At the r2SCAN level, the As_{Ga}-Zn_{Ga} complex in ZB GaAs (charge state +1) shows a Q_As (Bader, single atom at r = 4.3 Å from the defect centre) of -0.43 e, a Ga Bader charge (mean of 5 atoms, 5.3 Å from defect centre) of 0.66 e and a Q_Ga (Bader, single atom at r = 6.0 Å from the defect centre) of 0.67 e.